{"formula": "monoclinic HfO2", "sg": "No. 14", "case": "cobalt substituting for hafnium, M_tot = 3 μ_B at q = +2, M_tot = 2 μ_B at q = +1, metastable state at q = +1", "xc": "HISS", "remark": "the same atoms are lower as another defect; the spin is unsure; a lower electronic state was found; a real capture probably passes through an excited state; the host also self-traps holes; such barriers missed their lab check, and real ones can be far lower", "classical capture barrier from the configuration-coordinate curves (hole capture at charge +1) [eV]": 0.01, "Marcus capture barrier (hole capture at charge +1) [eV]": 0.01}
{"formula": "loss of one Cl atom from adsorbed SiH2Cl to the Ru(0001) surface, leaving SiH2* and Cl*", "xc": "harmonic transition-state theory on RPBE//rev-vdW-DF2", "log10 of the forward rate constant in s⁻¹ (200 °C)": 7.0, "log10 of the forward rate constant in s⁻¹ (300 °C)": 8.0, "log10 of the forward rate constant in s⁻¹ (400 °C)": 8.6, "log10 of the backward rate constant in s⁻¹ (300 °C, per site at unit coverages)": 6.6}
{"formula": "F-terminated amorphous SiO2 (4.1 F nm⁻²)", "case": "C atom (in C4H8O; bonded to 2 H and 2 C; one of 2 alike) of reacted butanal (inserted into a surface Si-O bond), adsorbed at a surface density of 0.69 × 10¹⁴ per cm²", "xc": "r²SCAN ΔSCF on r²SCAN+rVV10 geometries", "remark": "its lab check passed, but had no case like this; one small patch, and a learned potential made the glass; the surface is metastable, as it has a lower form; other products may be lower", "core-level C 1s binding energy (from the vacuum level of the adsorbate-free surface, calibrated to one measured line) [eV]": 290.35}
{"formula": "bare Mo(110)", "case": "reaction Mo(NtBu)2(NMe2)2 → Mo(NtBu)2(NMe2)* + NMe2* (Mo(NtBu)2(NMe2)2 = bis(tert-butylimido)bis(dimethylamido)molybdenum), 1.54 nm² cell", "xc": "rev-vdW-DF2//r²SCAN+rVV10", "remark": "not checked against measurements", "reaction energy (from the separated reactants to the adsorbed products, with the surface annealed) [eV]": -5.17}
{"formula": "gas-phase reaction Al(CH2CHCH2)(CH3)2 → Al(CH3)2 + CH2CHCH2", "xc": "a collision-limit estimate on r²SCAN-D4//PBE0-D3(BJ) with Lindemann falloff", "remark": "not checked against measurements", "log10 of an upper bound on the rate constant in s⁻¹ (300 °C, in 100 Pa of N2)": -5.4}
{"formula": "lone Bi atom on a substrate-free pristine 1H-MoS2 single layer", "xc": "HSE06+rVV10 on r²SCAN+rVV10 geometries", "remark": "not checked against measurements; assumes that the spin changes freely", "barrier to pass through the sheet from where it lands [eV]": 6.92}
{"formula": "CuAu-ordered GaAlAs2", "sg": "P-4m2", "case": "Be on Ga's site, an ordered alloy, in the growth that favours it most, with chemical potentials relative to the elements of -0.1 eV for Be and -0.6 eV for Ga", "xc": "r²SCAN with HSE06 band edges", "remark": "not checked against measurements", "formation energy with Fermi level at valence band top (charge -1) [eV]": 0.82, "formation energy with Fermi level in mid gap [eV]": -0.11}
{"formula": "single Hf atom on unsupported graphene with a 5-7-7-5 Stone-Wales defect", "case": "at its final position after adsorption", "xc": "r²SCAN+rVV10", "remark": "this method missed its lab check", "distance from the sheet's mid-plane [Å]": 1.57}
{"formula": "borophosphosilicate glass (Si28B6P4O75, B:P:Si = 3:2:14)", "case": "reaction Si-O + H2 → Si-H + H-O of one molecule with one Si-O bond, one 1.6 Å bond screened for a low transition-state energy, first shell of attacked Si: 4 O, of leaving O: 2 Si at 149° from the bond, before the molecule is introduced", "xc": "r²SCAN+rVV10", "remark": "the glass is a bond-switching model", "Bader charge of the attacked Si [e]": 3.26, "Bader charge of the leaving O [e]": -1.62}
{"formula": "amorphous multicomponent oxide with In, Ga and Zn cations in a mole ratio of 1:2:1", "case": "Ga atom (with a share of the trapped electrons; neighbours O at 1.86, 1.87 and 1.87 Å; nearest metal Ga at 2.58 Å; 1.6 Å from the defect) at an O vacancy (charge 0; the missing O was bonded to 2 Ga and 1 Zn; nearest metals Ga at 1.5 Å, Ga at 1.6 Å, Zn at 2.1 Å, Zn at 3.4 Å and Ga at 3.5 Å)", "xc": "LAK ΔSCF on r²SCAN geometries", "remark": "not checked against measurements; a learned potential made the glass", "core-level Ga 2p binding-energy shift (relative to its element's mean in the defect-free film) [eV]": -0.44}
{"formula": "the reaction Ti(NH2)Cl4* → Ti(HCl)(NH)Cl3* on N/Ti-terminated TiN(100)", "xc": "RPBE//rev-vdW-DF2", "remark": "this method puts whole depositions too far uphill", "reaction energy (each species adsorbed separately) [eV]": 1.20}
{"formula": "elementary step I2* → 2 I* on NiAl(110) with mixed Al/Ni termination", "xc": "optB88-vdW//rev-vdW-DF2", "remark": "the same calculation in rev-vdW-DF2 missed its lab check; no saddle, as the path falls straight to the products; a reactant or product has no intact minimum", "energy of the proposed path's top relative to the gas-phase reactant [eV]": -2.47}
{"formula": "amorphous InGaZnO4 with a low mass density of 5.53 g cm⁻³", "case": "O atom (neighbours Zn at 1.87 Å (which has 4 O), In at 2.05 Å (4 O), In at 2.10 Å (3 O); 2.97 Å from the defect) at an O vacancy holding one H (charge 0; as H on metal; the missing O was bonded to 1 In, 1 Ga and 2 Zn; nearest metals Ga at 1.9 Å, Zn at 2.0 Å, In at 2.2 Å, Zn at 2.7 Å and Ga at 3.5 Å)", "xc": "LAK on r²SCAN geometries", "remark": "a learned potential made the glass; it may ionize in a larger cell; this form is never the stable one in HSE06", "net s spin on the atom (in its PAW sphere) [electrons]": 0.006, "net p spin on the atom (in its PAW sphere) [electrons]": 0.051}
{"formula": "amorphous ternary oxide containing indium and zinc in a mole ratio of 1 to 1", "case": "O atom (bonded to 2 In and 2 Zn; 3.15 Å from the defect) at an O vacancy (charge +2; the missing O was bonded to 3 In and 1 Zn; nearest metals Zn at 2.1 Å, In at 2.4 Å, In at 2.6 Å, In at 2.7 Å and Zn at 2.8 Å)", "xc": "r2SCAN meta-GGA", "remark": "not checked against measurements; a learned potential made the glass; without the cell's charged background, about 0.2 eV higher per unit of positive charge; with the core hole its sign may differ", "initial-state O 1s binding-energy shift (relative to its element's mean in the defect-free film) [eV]": 0.20, "initial-state O 1s binding-energy shift (relative to the same atom without the defect) [eV]": 0.25}
{"formula": "isolated system of one neutral helium atom and one neutral chromium atom", "case": "lowest state found, impact parameter b = 0, vs. Ecm", "xc": "scalar-relativistic MP2", "remark": "not checked against measurements", "distance of closest approach (at 1 eV) [Å]": 1.654, "distance of closest approach (at 3 eV) [Å]": 1.344, "distance of closest approach (at 10 eV) [Å]": 1.058, "distance of closest approach (at 30 eV) [Å]": 0.804, "distance of closest approach (at 100 eV) [Å]": 0.543, "distance of closest approach (at 300 eV) [Å]": 0.366}
{"formula": "clean cobalt (0001) surface", "case": "ordered monolayer of the alkyne C14H26 (R-C≡CH → RCC* + ½ H2, R = dodecyl), areal density 3.81 nm⁻², 1-molecule supercell", "xc": "BEEF-vdW on rev-vdW-DF2 geometries", "remark": "not checked against measurements", "reaction energy per molecule (from the uncoated surface and the gas, negative if favourable) [eV]": -2.04, "work function of the uncoated surface [eV]": 5.14}
{"formula": "a-Al2O3 (7.2 OH/nm²)", "case": "reaction O-[C4H12NSi]* + HfCl4 → O-HfCl3* + [C4H12NSi]Cl at a full inhibitor layer of bis(dimethylamino)dimethylsilane (bound by SiMe2(NMe2)2 + H* → SiC4H12N* + C2H7N; 1.8 per nm²), less one molecule per cell,, 1.11 nm² supercell, gas pressure 10 Pa", "xc": "transition-state theory on optB88-vdW//r²SCAN+rVV10", "remark": "not checked against measurements; an unconfirmed saddle; one patch of a glass that a learned potential made; the slab has a lower form; with estimated vibrations", "log10 of the net rate per site in s⁻¹, ignoring competing reactions (150 °C)": -16.3, "log10 of the net rate per site in s⁻¹, ignoring competing reactions (250 °C)": -10.7, "log10 of the net rate per site in s⁻¹, ignoring competing reactions (350 °C)": -6.8}
{"formula": "Cu", "sg": "No. 225", "case": "random distribution of interstitial carbon, concentration of 2.9 per 100 host sites", "xc": "DFT (PBEsol)", "root-mean-square displacement of the atoms from their lattice sites [Å]": 0.06, "largest principal strain against the perfect crystal at equal volume (in any cell, uncertain by up to 2 points) [%]": 0.2, "mean number of Cu neighbors of an interstitial": 6}
{"formula": "individual Re atom on free-standing graphene with a pore-6 defect (six atoms of one ring removed), its 6 edge atoms each decorated with a single F", "xc": "rev-vdW-DF2 on r²SCAN+rVV10 geometries", "remark": "the same calculation in r2SCAN+rVV10 missed its lab check; a lower state that displaces an atom of the sheet isn't counted", "energy relative to an adatom on the pristine sheet (at its deepest site) [eV]": -0.52}
{"formula": "gas-phase dissociative electron attachment e⁻ + NbMe → Nb + CH3⁻", "xc": "CCSD(T)//ωB97X-D3(BJ)", "remark": "not checked against measurements", "thermochemical threshold energy at 0 K [eV]": 2.48}
{"formula": "GaN", "case": "copper interstitial, under the most favourable growth conditions for the dopant, Δμ_Cu = -0.05 eV relative to the elemental phase", "xc": "r²SCAN with HSE06 band edges", "remark": "a lower state may be missing; not checked against measurements", "formation energy with Fermi level at valence band top (charge +1) [eV]": 2.47, "formation energy with Fermi level in mid gap [eV]": 4.08}
{"formula": "substrate-free ZrO2 film with a thickness of 5 cation layers, cut parallel to the (111) plane of the polar Pca21 crystal", "case": "polar c axis, coverage of 3 HCl per 46 Å² on each face", "xc": "r²SCAN+rVV10", "remark": "not checked against measurements; it may have no barrier to the lower form; only metastable", "effective coordination number in cation layer 1 (counted from the polarization's positive face)": 6.5, "effective coordination number in cation layer 2 (counted from the polarization's positive face)": 6.6, "effective coordination number in cation layer 3 (counted from the polarization's positive face)": 6.5, "effective coordination number in cation layer 4 (counted from the polarization's positive face)": 6.4, "effective coordination number in cation layer 5 (counted from the polarization's positive face)": 6.2}
{"formula": "gaseous SnCl4(NCMe)", "case": "name: (acetonitrile)tetrachlorotin", "xc": "ωB97X-D3(BJ)", "Hirshfeld charge on the Sn atom [e]": 0.54, "least positive Hirshfeld charge on one Cl atom [e]": -0.21, "most positive Hirshfeld charge on one Cl atom [e]": -0.17, "Hirshfeld charge on the acetonitrile ligand [e]": 0.17}
{"formula": "gaseous Mo(OH)2", "case": "name: dihydroxomolybdenum", "xc": "r²SCAN-D4//ωB97X-D3(BJ)", "electronic energy of the triplet relative to the quintet [eV]": 0.71}
{"formula": "the stacking fault on (0 0 1) with displacement vector 1/4[1 1 0] in C54 TiSi2", "case": "with a the shortest axis and c the longest", "xc": "r²SCAN + Landauer transport", "remark": "this method missed its lab check on pure metals' clean boundaries", "specific resistance [fΩ m²]": 0.929, "mean electron reflection probability [%]": 33.2, "Landauer conductance per area [×10¹⁵ S/m²]": 0.3579}
{"formula": "a shorted capacitor of wurtzite Al0.67Sc0.33N (0001) between N-ended VN(111) electrodes", "case": "8 cation planes thick, ordered alloy with zigzag chains of the rarer cation, rock-salt VN strained to fit the film, abrupt single-domain model, at the interface that the polarization points away from", "xc": "r²SCAN+rVV10", "remark": "not checked against measurements; an electrode reconstructed", "distance from the film's outermost cations to the electrode's first plane [Å]": 2.47, "buckling of the electrode's first plane [Å]": 0.28, "Bader charge of the nearer half of the electrode [e/nm²]": -0.05, "mean Bader charge of the film's outermost N [e]": -1.77, "greatest height of the film's N beyond its outermost cations [Å]": 0.84}
{"formula": "initially bare wurtzite ZnO(10-10), after adsorbing 6.0 HF per nm²", "case": "removal of one surface atom as H2O(g), 1.34 nm² cell", "xc": "rev-vdW-DF2//r²SCAN+rVV10", "remark": "not checked against measurements; a rebuilt layer, which a real surface needn't reach; an upper bound", "removal energy (at the easiest site found, with any ligands taken from the surface) [eV]": 1.37}
{"formula": "a bilayer of H-WSTe (Te-W-S from the bottom) on WSe2 in AbA CaC stacking", "case": "sites lettered from the bottom, anions in capitals, strained to a common lattice", "xc": "HSE06 on r²SCAN+rVV10 geometries", "remark": "not checked against measurements", "calculated band gap [eV]": 1.16}
{"formula": "silicon (100) surface in the 2×1 reconstruction with one hydrogen atom at each end of every dimer", "case": "etch step (*Si)2(*SiH)Si(OH) + HF(g) → (*Si)(*SiH)SiF(OH) + *SiH (HF breaking the Si-Si back bond), A_cell = 1.18 nm²", "xc": "RPBE//r²SCAN+rVV10", "remark": "not checked against measurements", "adsorption energy before reaction (negative if bound) [eV]": -0.19, "reaction energy (from the separated reactants to the product) [eV]": -0.28}
{"formula": "dissociation step *Al(CH3)3I → *Al(CH3)2I + *CH3 on the (111) facet of Al3Sc terminated by both Al and Sc", "xc": "harmonic transition-state theory on rev-vdW-DF2", "remark": "this method missed its lab check on barriers; an adsorbate has partly split; no saddle, as the path falls straight to the products", "log10 of the forward rate constant in s⁻¹ (200 °C)": 7.0, "log10 of the forward rate constant in s⁻¹ (300 °C)": 7.9, "log10 of the forward rate constant in s⁻¹ (400 °C)": 8.5}
{"formula": "amorphous multicomponent oxide with In, Ga and Zn cations in a mole ratio of 1:3:2", "case": "H atom (neighbours Zn at 1.94 Å (which has 4 O), In at 2.17 Å (5 O); nearest O at 2.21 and 2.25 Å) with the most spin in its sphere at interstitial H (charge 0; as H on metal; nearest metals Zn at 1.9 Å, In at 2.2 Å, Ga at 2.2 Å, Ga at 3.1 Å and Ga at 3.3 Å)", "xc": "r2SCAN meta-GGA", "remark": "a learned potential made the glass; the structure isn't a minimum in HSE06; this form is never the stable one in HSE06", "net s spin on the atom (in its PAW sphere) [electrons]": 0.264}
{"formula": "a-TiO2 (4.1 OH/nm²)", "case": "reaction O-H* + MoCl5 → O-MoCl4* + HCl at a full inhibitor layer of bis(dimethylamino)dimethylsilane (bound by SiMe2(NMe2)2 + H* → SiC4H12N* + C2H7N; 2.0 per nm²), less one molecule per cell,, 1.46 nm² supercell, gas pressure 10 Pa", "xc": "transition-state theory on optB88-vdW//r²SCAN+rVV10", "remark": "not checked against measurements; one patch of a glass that a learned potential made; with estimated vibrations", "log10 of the net rate per site in s⁻¹, ignoring competing reactions (250 °C)": 3.7, "log10 of the net rate per site in s⁻¹, ignoring competing reactions (400 °C)": 3.6, "log10 of the net rate per site in s⁻¹, ignoring competing reactions (550 °C)": 3.0}